DFT results

* initially bare cubic TaN(100), then modified (added O: 5.2 per nm²), recoil ejection of O from the surface, PKA: outermost O with 2 O–Ta bonds to the surface, E_PKA = 8.864 eV, direction: outward normal, cell: 0.77 nm², temperature: 0 K, one trajectory: r²SCAN molecular dynamics net upward shift of the oxygen atom 5.39 fs into the trajectory 0.54 Å, net upward shift of the oxygen atom 11.87 fs into the trajectory 1.06 Å, net upward shift of the oxygen atom 20.43 fs into the trajectory 1.59 Å, net upward shift of the oxygen atom 29.12 fs into the trajectory 2.01 Å, net upward shift of the oxygen atom 41.64 fs into the trajectory 2.52 Å, net upward shift of the oxygen atom 58.81 fs into the trajectory 3.08 Å